Calculated properties

According to r2SCAN+rVV10, atomic O adsorbed on 4H-SiC(000-1), with one H on each top C atom (coverage 1.02 per nm², reacted: OH (with H from the surface, on C)) (remark: not checked against measurements; other products may be lower) has an energy of reactive adsorption from the gas phase, negative for exothermic adsorption of -3.88 eV.
At the HISS level, a Si dangling bond (backed by two N and one O) with added H near the interface of Si4O5N2 on Si(001) (4.1 Å deep in a-Si$_4$O$_5$N$_2$, measured from interface 1) (remark: one site in one model; a lower structure may be missing; not checked against measurements) shows a binding energy E$_b$ referenced to an isolated H atom, positive for a bound state, with the defect charge unchanged at 0 of 3.03 eV, an energy required to remove H as a free atom with E$_F$ at the top of the Si valence band of 2.98 eV, a hydrogen binding energy referenced to the free atom for a Fermi level in the middle of the silicon band gap (positive when bound) of 3.03 eV and a H detachment energy to a free atom (electron chemical potential at the Si conduction band bottom, positive if bound) of 3.03 eV.
At the r2SCAN ΔSCF on r2SCAN+rVV10 geometries level, a surface Co atom (bonded to H and 9 Co; level with the adsorbate-free surface's top heavy atom; one of 3 alike) beside adsorbed atomic H on pristine Co(0001) (adsorption density 1.19 nm⁻²) (remark: about the mean of a spin-split line) shows a Co 2p3/2 relative binding energy (substrate line set to zero) of -0.08 eV, an initial-state component of the Co 2p3/2 binding energy shift with respect to the substrate line of -0.10 eV and a final-state contribution to the Co 2p3/2 core-level shift relative to the substrate peak of 0.02 eV.
According to B2GP-PLYP-D3(BJ)//ωB97X-D3(BJ), gaseous IrF (name: iridium monofluoride) (remark: the singlet is spin-contaminated, so the true gap is probably about twice this) has a singlet–triplet electronic energy gap (E$_S$ − E$_T$) of 0.39 eV.
According to ωB97M-V//ωB97X-D3(BJ), the gas-phase ion-pair formation e⁻ + Fe(CO)4(NH3) → Fe(CO)3(NH3)⁻ + CO⁺ + e⁻ (remark: not checked against measurements; the double hybrid and the other functionals disagree; spin-contaminated) has a thermochemical threshold at 0 K of 14.71 eV.
At the LC-ωPBE-D3(BJ)/SMD//B3LYP-D4 with no outer waters level, the aqueous conversion of [Cu(C2H3N3)(H2O)2]⁺ (T-shaped, singlet, ligand bound by 1 ring N, protonated at ring N) to [Cu(C2H3N3)(H2O)]⁺ (linear, singlet, ligand bound by 1 ring N, protonated at ring N) (balanced by liquid water; ligand, in any protonation state: 1,2,3-triazole) (remark: not checked against measurements) shows a standard Gibbs energy difference (products − reactants) at 25 °C of -4.0 kJ mol⁻¹.
At the RPBE level, Ni–Al vacancy pair in AlNi [Pm-3m, #221] (remark: the same calculation in r2SCAN missed its lab check on diffusion in compounds; its lowest form is 2 × Ni vacancy plus Ni on Al's site; a lower path may exist) shows an activation barrier for hopping of 1.31 eV, an activation energy for diffusion (formation + migration), stoichiometric crystal at 300 °C of 2.94 eV, a migration barrier relative to the lowest metastable state along the path of 1.22 eV and an energy of the migration saddle point above the unreconstructed defect configuration of 0.77 eV.
According to r2SCAN+rVV10//rev-vdW-DF2, the reaction Co(acac)2(g) + 2 SiH4(g) → CoSi2(s) + 2 CH3CCH(g) + C2H4(g) + 2 CO(g) + 3 H2(g) + 2 H2O(g) (acac: acetylacetonate) (remark: this method missed its lab check, putting depositions too far uphill) has a reaction energy without zero-point or thermal corrections of 5.38 eV, a ΔG$_{rxn}$ (200 °C, each gas at 1 bar) of -0.01 eV, a ΔG$_{rxn}$ (300 °C, each gas at 1 bar) of -1.05 eV and a ΔG$_{rxn}$ (400 °C, each gas at 1 bar) of -2.08 eV.
At the r2SCAN-D4//ωB97X-D3(BJ) level, gaseous Nb(NtBu)(NEt2) (name: (tert-butylimido)(diethylamido)niobium) (remark: the singlet is spin-contaminated, so the true gap may differ much; a ground state's spin is unsure) shows a singlet–triplet electronic energy gap (E$_S$ − E$_T$) of 0.14 eV.
At the r2SCAN meta-GGA level, an O atom (neighbours Ga at 1.80 Å (which has 3 O), Zn at 1.94 Å (4 O), Zn at 1.96 Å (4 O); 3.21 Å from the defect) at an O vacancy (charge +1; the missing O was bonded to 1 In, 1 Ga and 2 Zn; nearest metals Zn at 1.8 Å, Ga at 1.9 Å, In at 2.2 Å, Zn at 2.4 Å and In at 3.4 Å) in amorphous 1:1:2 indium-gallium-zinc oxide (remark: not checked against measurements; a learned potential made the glass; it may ionize in a larger cell; this form is never the stable one in HSE06) shows a ¹⁷O isotropic hyperfine coupling constant of -27.1 MHz, a principal ¹⁷O HFCC (smallest in magnitude) of -13.7 MHz, a ¹⁷O hyperfine coupling A$_{yy}$ (intermediate-magnitude principal value) of -13.9 MHz and a ¹⁷O hyperfine coupling A$_{zz}$ (largest-magnitude principal value) of -53.8 MHz.
According to rev-vdW-DF2, the reaction Mo(OH)N* → MoON* + H* on Mo/N-terminated β-Mo2N(001) (remark: this method puts whole depositions too far uphill) has an energy of reaction with all species adsorbed separately of -0.25 eV.
According to LDA on r2SCAN+rVV10 geometries, a shorted capacitor of wurtzite Al0.67Sc0.33N (0001) between Al(111) electrodes (10 cation planes thick, ordered alloy with zigzag chains of the rarer cation, fcc Al strained to fit the film, abrupt single-domain model) (remark: not checked against measurements; an electrode reconstructed) has an out-of-plane E-field in the film (negative if depolarizing) of 0.5 MV/cm.
At the RPBE + harmonic transition-state theory on rescaled rev-vdW-DF2 geometries and vibrations level, outward C diffusion at Al-terminated θ-CuAl$_2$(001) (1.4 C atoms/nm², from the lowest-energy site at a depth of 2.15–4.3 Å to the lowest-energy site within 2.15 Å below the surface) (remark: not checked against measurements) shows a decimal logarithm of the rate constant k in reciprocal seconds at 200 °C of 7.4, a decimal logarithm of the rate constant k in reciprocal seconds at 300 °C of 8.4 and a decimal logarithm of the rate constant k in reciprocal seconds at 400 °C of 9.1.
According to DD-RSH-CAM, substitutional Zr on the Ge site in ordered GeSe$_{0.75}$S$_{0.25}$ [P-1, #2] (ordered alloy, Wyckoff 2i, site coordination 1 S + 2 Se, d$_{avg}$ = 2.53 Å) (remark: a lower state may be missing) has a PL FWHM (300 K, electron capture, initial charge +2) of 0.24 eV.
At the transition-state theory on rev-vdW-DF2//r2SCAN+rVV10 level, the reaction O-H* + Ru(dmpd)2 → O-Ru(dmpd)* + Hdmpd (Ru(dmpd)2 = bis(2,4-dimethylpentadienyl)ruthenium) at a full inhibitor layer of bis(dimethylamino)dimethylsilane (bound by SiMe2(NMe2)2 + H* → SiC4H12N* + C2H7N; 2.1 per nm²) on amorphous SiO$_2$ with 4.1 OH/nm² (in-plane cell area 1.45 nm², pressure of the gas 10 Pa) (remark: not checked against measurements; from a constrained structure, not a true saddle; one patch of a glass that a learned potential made; the slab has a lower form; with estimated vibrations) shows an Arrhenius activation energy of the reaction from the adsorbed state at 250 °C of 1.93 eV, a log10[k(250 °C)/s⁻¹] for the adsorbed precursor state reacting of -5.1, a log10 of the reverse rate constant in s⁻¹ at 250 °C of 10.2 and a log10 of the reactive sticking probability at 250 °C of -17.2.
According to r2SCAN meta-GGA, a Zn atom (bonded to 3 O; to 4 O without the defect; 2.73 Å from the defect) at interstitial H (charge -1; as H on metal; nearest metals Zn at 1.6 Å, Zn at 1.7 Å, Zn at 2.7 Å, Zn at 3.0 Å and Zn at 3.0 Å) in amorphous 1:3:6 indium-gallium-zinc oxide (remark: not checked against measurements; a learned potential made the glass; usually not the lowest form at this charge; without the cell's charged background, about 0.2 eV higher per unit of positive charge; with the core hole its sign may differ) has an initial-state chemical shift of the Zn 1s binding energy from its mean in the defect-free film of 0.83 eV and a Zn 1s binding energy shift in the initial-state approximation, relative to the same atom without the defect of 0.13 eV.
According to rev-vdW-DF2, the reaction Ru(cymene)(tmm)* + O* → Ru(cyclo[C(CH(CH3)2)CHCHC(CH2)CHCH])(tmm)* + OH* on Ru(0001) (cymene: p-cymene, tmm: trimethylenemethane) (remark: this method missed its lab check) has an activation barrier with respect to the separately adsorbed reactants of 1.41 eV.
At the r2SCAN+rVV10 level, single In atom on freestanding monolayer 1H-WSe$_2$ with one W and its six coordinating Se atoms removed (remark: this method missed its lab check; the empty opening is metastable) shows an E$_b$ at the lowest-energy site, relative to the free atom (positive = bound) of 5.86 eV, a formation energy at the most stable site, referenced to bulk In of -3.21 eV and an energy at the most stable site relative to an adatom on the pristine sheet of -5.03 eV.
At the one-shot HSE06 on r2SCAN+rVV10 orbitals and geometries level, a free-standing (010) film of 6 cation layers cut from monoclinic (P21/c) HfO2 (with 1 HF taken up on each face per 26 Å² cell) (remark: not checked against measurements) shows a surface energy per unit area (mean of both faces, relative to the crystal and free HF at 0 K) of 0.35 J m⁻², an energy above the monoclinic bulk (space group P21/c), with HF referenced to the free molecule at 0 K of 94.8 meV per cation and an E$_{ads}$ per HF on the clean slab (negative if exothermic) of -1.787 eV.
According to scalar-relativistic r2SCAN, an isolated pair of neutral Ne and Sb atoms (lowest electronic state found) has an E(HOMO) at a distance of 1.8 Å of -4.02 eV, an E(HOMO) at a distance of 2 Å of -4.09 eV, an E(HOMO) at a distance of 2.2 Å of -4.60 eV, an E(HOMO) at a distance of 2.4 Å of -5.02 eV, an E(HOMO) at a distance of 2.6 Å of -5.31 eV and an E(HOMO) at a distance of 2.8 Å of -5.51 eV.
At the DFT-LDA level, Hf$_{0.5}$Zr$_{0.5}$O$_2$:Te (Pca2₁, Te on 6.25% of cation sites) (zero stress, single Hf$_{15}$Zr$_{15}$Te$_2$O$_{64}$ SQS, single domain, axis 1 ∥ long axis, axis 3 ∥ P (fluorite reference)) (remark: not checked against measurements) shows a C$_{11}$ of 397 GPa, a C$_{22}$ of 387 GPa, a C$_{33}$ of 373 GPa, a C$_{23}$ of 134 GPa, a C$_{13}$ of 131 GPa and a C$_{12}$ of 166 GPa.
At the r2SCAN+rVV10 level, cation–anion codoped Pca2₁ Hf$_{0.5}$Zr$_{0.5}$O$_2$ (Sc on 6.25% of cation sites, F on 3.12% of anion sites) (zero stress, single Hf$_{15}$Zr$_{15}$Sc$_2$O$_{62}$F$_2$ SQS, single domain, axis 1 ∥ long axis, axis 3 ∥ P (fluorite reference)) (remark: not checked against measurements) shows a C$_{11}$ of 388 GPa, a C$_{22}$ of 395 GPa, a C$_{33}$ of 388 GPa, a C$_{23}$ of 129 GPa, a C$_{13}$ of 113 GPa and a C$_{12}$ of 149 GPa.
According to r2SCAN meta-GGA, wurtzite ZnO with Cd on 41.7% of the cation sites (stress-free, one quasi-random Zn28Cd20O48 cell, uniform polarization reversal through the layered hexagonal structure) (remark: the same calculation in r2SCAN+rVV10 missed its lab check; real films switch at far lower fields) has a forward intrinsic coercive field (maximum-slope estimate from the switching path) of 13.5 MV/cm and a homogeneous-switching coercive field from the path's steepest slope, backward of 13.7 MV/cm.
At the r2SCAN+rVV10//rev-vdW-DF2 level, the cyclo-CH$_2$CH$_2$CH$_2$CHCHCH adsorption structure on Mo(110) (remark: the same calculation in rev-vdW-DF2 missed its lab check) shows a formation energy relative to CH$_4$(g) and H$_2$(g) of 4.11 eV.
According to ωB97M-V//ωB97X-D3(BJ), the reaction AlH(NH$_2$)⁺(g) → AlH(g) + NH$_2$⁺(g) (remark: not checked against measurements) has a 0 K dissociation energy of 7.32 eV.
According to PBEsol ΔSCF on r2SCAN+rVV10 geometries, a Mo atom (bonded to 2 O and 2 Cl, and to 2 Al of the surface) of intact adsorbed MoO2Cl2 on pristine Al(111) (adsorption density 0.91 nm⁻²) (remark: not checked against measurements; partly dissociated, with a bond stretched by over 18%; at best metastable, as a reacted form is lower; less sure for a transition metal in a compound) has a Mo 3d5/2 core-level shift relative to Mo bonded to 2 O and 2 Cl in gas-phase MoO$_2$Cl$_2$ after adding the work function of the adsorbate-free surface of -6.56 eV.
According to r2SCAN+rVV10, hexafluorobutadiene adsorbed on Si(100)-(2×1), with one H on each dimer atom (non-dissociative adsorption, θ = 0.85 nm⁻²) (remark: at best metastable, as a reacted form is lower in r2SCAN+rVV10) has a min. nonbonded d(C···H), C in adsorbate, H in surface of 2.73 Å.
According to B2GP-PLYP-D3(BJ)//ωB97X-D3(BJ), dissociative ionisation of gas-phase CH$_2$FCH$_2$F by electron impact, giving CH$_2$F⁺, neutral CH$_2$F and 2 outgoing electrons (parent molecule: 1,2-difluoroethane) (remark: this method's mean absolute error is over its lab check's limit) has a thermochemical threshold at 0 K of 12.84 eV.
At the HSE06 on r2SCAN geometries level, a Ga atom (bonded to 4 O; 3.41 Å from the defect) at an O vacancy holding one H (charge -1; as H on metal; the missing O was bonded to 3 Ga; nearest metals Ga at 1.6 Å, Ga at 1.8 Å, Ga at 2.1 Å, Ga at 3.4 Å and Ga at 3.6 Å) in amorphous 1:3:2 indium-gallium-zinc oxide (remark: such values missed their lab check; a learned potential made the glass; metals trap two of the electrons, and in HSE06 such forms are almost never as stable as charge +1) shows a ⁷¹Ga C_Q of 33.2 MHz.
At the r2SCAN meta-GGA level, an O interstitial in V [Im-3m, #229] (ground-state site, O–V coordination number 6, oxygen uptake from H$_2$O with H$_2$ evolution) (remark: this method missed its lab check on heats of solution; run without spin, though r2SCAN would give the crystal moments) shows an energy of solution ΔE$_{sol}$ (ZPE not included) of -2.31 eV and a zero-point-corrected energy of solution ΔE$_{sol}$ of -2.52 eV.
At the r2SCAN meta-GGA level, a vacant O site next to substitutional Sn on the Ga site in ZnGaInO$_4$ [P2/m, #10] (cation-ordered cell, O site with 2 Ga + 2 Zn neighbours and average bond length 1.99 Å, M = 1 μB at charge +2, M = 0 μB at charge +1) (remark: one charge is never the lowest (negative U); the pair isn't bound at some charges) shows an offset ΔQ of the potential energy curve minima for charge states +2 and +1 of 3.68 amu^½ Å and a largest shift in atomic position between the relaxed +2 and +1 charge states of 0.21 Å.
According to HSE06 hybrid DFT, regular Al–O bond near the interface between amorphous In$_3$GaZn$_2$O$_8$ and amorphous Al$_2$O$_3$ on top of it (0.0 Å into the amorphous Al2O3 from interface 1, total charge 0, reaction: among the atoms of Al-O + HF, a step that breaks Zn-O, Zn-O, O-H, O-Al and Al-O and forms Ga-O, Zn-O, Zn-O, Zn-O, O-H and Al-O) (remark: one path at one site in one model; a more direct path may be much lower; may include a change elsewhere in the stack; not checked against measurements) has a saddle-point energy relative to the neutral site and HF at infinite separation of 0.72 eV.